Simulation summary

Crystal	Space group	System	Method	Remark	²⁹Si isotropic hyperfine coupling constant [MHz]	Silicon-29 dipolar hyperfine coupling constant (A∥ − A_iso)/2 [MHz]
4H-SiC	P63mc	As on Si's site next to vanadium (V, which isn't a vacancy) on Si's site, 4H polytype, charge 0, spin 1, on the hexagonal site of Si and the quasi-cubic site of Si, about Cs symmetry, nucleus: Si with 4 C at 1.85 to 1.90 Å, 3.02 Å from the atom with the most spin, mean of 2 alike	r2SCAN on HSE06 geometries	the isotropic part lacks core polarization	-21.2	-0.93
diamond cubic silicon	Fd-3m, #227	indium at a substitutional site neighboring chromium in an interstitial position, charge 0, spin 5/2, about C3v symmetry, nucleus: Si with 4 Si at 2.35 to 2.36 Å, 4.5 Å from the atom with the most spin, mean of 3 alike	r2SCAN on HSE06 geometries	the isotropic part lacks core polarization	-3.03	-0.15